Simulation summary

formula  case  theory  remark  shortest distance from the molecule's Cl to the surface's Ta [Å]  height of the precursor's Mo above the undisturbed layer's top heavy atom [Å]  net Bader charge of the adsorbed molecule [e]
bare c-TaN(100) (distorted)  MoCl5 adsorbed on a full inhibitor layer of bis(dimethylamino)dimethylsilane (bound by SiMe2(NMe2)2 → SiC4H12N* + C2H6N*; 1.3 per nm²), 1.54 nm² cell  r²SCAN+rVV10  the ideal slab's distortion is peculiar to this cell  2.42  -1.6  -1.85